| compound | space group | theory | result |
|---|---|---|---|
| Ag5Fe3Ga2S10 | Pm, No. 6 | r2SCAN+rVV10 | maximum local magnetic moment 3.42 μB; saturation magnetic polarisation Js 0.00 T; FM stabilisation energy against the most favourable competing order -426 meV per magnetic atom |
| Li2Sr2BN3 | R-3m, No. 166 | DFT-PBE | density ρ 3.44 g cm⁻³; energy relative to the most stable decomposition products 72 meV atom⁻¹; atomization energy per atom 4.32 eV atom⁻¹ |
| Re2OsC | P-6m2, No. 187 | DFT-r2SCAN | net spin moment 0.00 μB per atom |
| Mn2NiGe2 | Pnma, No. 62 | DFT-r2SCAN | formation energy from the elements -0.22 eV atom⁻¹ |